Computed values

With MACE-MPA-0 (machine-learned potential), we obtain for GaAl3N4 in Pmm2 an atomic volume of 10.3 Å³/atom.